Calculated properties

Crystal; Case; Theory; Remark; Result
amorphous In-Zn oxide (In:Zn = 1:5); "13 O atoms (those within 4 Å of the defect) at an O vacancy holding one H (charge -1; as H on metal; the missing O was bonded to 1 In and 3 Zn; nearest metals Zn at 1.6 Å, Zn at 1.9 Å, In at 2.1 Å, Zn at 2.5 Å and Zn at 3.1 Å)"; r2SCAN; "not checked against measurements; a learned potential made the glass; it may ionize in a larger cell; metals trap two of the electrons, and in HSE06 such forms are almost never as stable as charge +1; without the cell's charged background, about 0.2 eV higher per unit of positive charge"; mean O 1s ΔBE (initial state, same atoms, defective minus defect-free) -0.18 eV
amorphous Ga-Zn oxide (Ga:Zn = 1:2); 84 O atoms, defect-free, quenched sample 3; r2SCAN; "not checked against measurements; a learned potential made the glass"; average initial-state chemical shift in O 1s binding energy for the 10 sites that are 4-fold coordinated by zinc, referenced to the mean over all oxygen sites -0.12 eV
a-In–Ga–Zn–O with cation ratio In:Ga:Zn = 1:4:1; "15 O atoms (those within 4 Å of the defect) at an O vacancy holding one H (charge -1; as H on metal; the missing O was bonded to 2 Ga and 1 Zn; nearest metals Ga at 1.3 Å, Ga at 1.7 Å, Zn at 2.1 Å, Ga at 3.0 Å and Ga at 3.5 Å)"; r2SCAN; "not checked against measurements; a learned potential made the glass; metals trap two of the electrons, and in HSE06 such forms are almost never as stable as charge +1; without the cell's charged background, about 0.2 eV higher per unit of positive charge"; mean O 1s ΔBE (initial state, same atoms, defective minus defect-free) 0.03 eV
amorphous Ga-Zn-O with Ga:Zn = 5:1; "21 non-hydroxyl O atoms (those within 4 Å of the defect) at an O vacancy holding two H (charge +2; as one H on metal and a hydroxyl; the missing O was bonded to 3 Ga; nearest metals Ga at 1.9 Å, Ga at 2.0 Å, Ga at 2.1 Å, Zn at 3.0 Å and Ga at 3.1 Å)"; r2SCAN; "not checked against measurements; a learned potential made the glass; without the cell's charged background, about 0.2 eV higher per unit of positive charge"; mean O 1s ΔBE (initial state, same atoms, defective minus defect-free) 0.16 eV
a-In–Ga–Zn–O with cation ratio In:Ga:Zn = 1:3:2; "11 O atoms (those within 4 Å of the defect) at an O vacancy (charge 0; the missing O was bonded to 3 Ga; nearest metals Ga at 1.6 Å, Ga at 2.5 Å, Zn at 2.6 Å, Ga at 2.6 Å and Ga at 3.3 Å)"; r2SCAN; "not checked against measurements; a learned potential made the glass"; mean O 1s ΔBE (initial state, same atoms, defective minus defect-free) -0.05 eV
amorphous Ga-Zn-O with Ga:Zn = 2:1; "17 non-hydroxyl O atoms (those within 4 Å of the defect) at an O vacancy holding two H (charge +2; as one H on metal and a hydroxyl; the missing O was bonded to 2 Ga and 2 Zn; nearest metals Ga at 1.9 Å, Zn at 1.9 Å, Ga at 2.4 Å, Zn at 2.5 Å and Zn at 3.3 Å)"; r2SCAN; "not checked against measurements; a learned potential made the glass; without the cell's charged background, about 0.2 eV higher per unit of positive charge"; mean O 1s ΔBE (initial state, same atoms, defective minus defect-free) 0.12 eV
amorphous In-Ga-O with In:Ga = 1:5; "13 non-hydroxyl O atoms (those within 4 Å of the defect) at interstitial H (charge +1; as a hydroxyl; nearest metals Ga at 2.5 Å, Ga at 2.6 Å, In at 2.8 Å, Ga at 2.8 Å and Ga at 2.8 Å)"; r2SCAN; "not checked against measurements; a learned potential made the glass; includes a lasting rearrangement of the glass; without the cell's charged background, about 0.2 eV higher per unit of positive charge"; mean O 1s ΔBE (initial state, same atoms, defective minus defect-free) -0.05 eV
amorphous In₂O₃ (a-In₂O₃); "10 O atoms (those within 4 Å of the defect) at interstitial H (charge -1; as H on metal; nearest metals In at 1.7 Å, In at 2.2 Å, In at 2.6 Å, In at 2.8 Å and In at 2.9 Å)"; r2SCAN; "not checked against measurements; a learned potential made the glass; usually not the lowest form at this charge; without the cell's charged background, about 0.2 eV higher per unit of positive charge"; mean O 1s ΔBE (initial state, same atoms, defective minus defect-free) -0.18 eV